DFT results

At the the study of a defect (r2SCAN, against HSE06's band edges) level, interstitial Cd in RuAsP (space group P21/c) shows a defect's formation energy in mid-gap, under the growth that favours it of 5.15 eV and an interstitial's formation energy in mid-gap, from its element of 5.15 eV.
At the r2SCAN level, cubic Hf6Co16Ga7 (space group Fm-3m, no. 225) shows a density of 10.70 g/cm³, an energy above competing phases of 74 meV/atom, a cohesive energy of 4.93 eV/atom and a states at Fermi level of 0.68 per eV per atom.